- Ge2Si [I41/amd], (101) surface, 3.9 Å film, hydrogen-capped: HSE06@PBE calculated band-gap energy 2.74 eV
- CaLa2Zn [Immm]: LDA calculated band-gap energy 0.00 eV